Formula, System, Theory, Remark, d(Ge–H) [angstrom], d_min(Ge–Ge) [angstrom], Longest Ge–Ge bond length [angstrom], Surface–adsorbate Ge–S bond length [angstrom]
dimerized (100) surface of Si0.5Ge0.5 with (2×1) periodicity and one hydrogen atom adsorbed on each dimer atom, "surface Ge atom (bonded to H and 2 Ge, and to S of the adsorbate; 0.1 Å above the adsorbate-free surface's top heavy atom) beside adsorbed atomic S, coverage = 0.82/nm2", r²SCAN+rVV10, one random arrangement of the alloy; a bond of the surface opens, 1.54, 2.43, 2.44, 2.26